Computed values

* In₄N₂PAs (space group Pm, monoclinic): r²SCAN lowest optical phonon at the zone centre (negative if imaginary) 43.36 cm⁻¹
* Zn₂SnPbSb₄ (space group I4̄, tetragonal), at 6 GPa: PET-OMat-S (machine-learned potential) lowest optical phonon at the zone centre (negative if imaginary) 18.37 cm⁻¹
* sodium antimonite (space group C2/c, monoclinic): PBEsol lowest optical phonon at the zone centre (negative if imaginary) 67.59 cm⁻¹
* RbSc₂Cl₇ (space group Cmmm, orthorhombic), +1.5% biaxial strain in the (001) plane: r2SCAN+D3(BJ) lowest optical phonon at the zone centre (negative if imaginary) 44.90 cm⁻¹, mean electronic relative permittivity 3.437, long-wavelength refractive index (mean over directions) 1.854
* HfTaPt10 (space group C2/m), -3% biaxial strain in the (001) plane: r²SCAN lowest optical phonon at the zone centre (negative if imaginary) 64.45 cm⁻¹
* MgWS₄ (space group P2/c, monoclinic), -4.5% biaxial strain in the (100) plane, other dimensions held: r²SCAN lowest optical phonon at the zone centre (negative if imaginary) 43.65 cm⁻¹
* LaMo₂Ga₂C (space group P4/mmm, tetragonal): r²SCAN lowest optical phonon at the zone centre (negative if imaginary) 125.8 cm⁻¹
* Ti₇NbC₄ (space group R3m, rhombohedral): GFN1-xTB (tight binding) lowest optical phonon at the zone centre (negative if imaginary) 165.7 cm⁻¹
* Sr₂MgAlIn₂ (space group Cm, monoclinic): HSE06 lowest optical phonon at the zone centre (negative if imaginary) 68.02 cm⁻¹
* ScRhAu₂ (space group P4/mmm, tetragonal): PBEsol lowest optical phonon at the zone centre (negative if imaginary) 98.86 cm⁻¹, resistivity from phonons at 300 K (in the basal plane) 14.38 μΩ cm, resistivity from phonons at 300 K (along c) 28.90 μΩ cm, electron-phonon coupling constant λ 0.150, electrons' mean free path at 300 K 38.57 nm
* NiCu₂ (space group I4/mmm, tetragonal), -0.8% uniaxial strain along [110]: PET-OMAD-S (machine-learned potential) lowest optical phonon at the zone centre (negative if imaginary) 153.3 cm⁻¹
* B₃N₂Sb (space group P4̄m2, tetragonal): HSE06 lowest optical phonon at the zone centre (negative if imaginary) -179.1 cm⁻¹